Computed values

Q: What does DFT (LDA) give for V₄NiPd (space group P2/m, No. 10) (remark: doubtful: it includes the strain energy of another functional's geometry)?
A: The ΔE_mix vs. Fmmm V₂Pd and Fmmm V₂Ni is 0.414 meV per atom.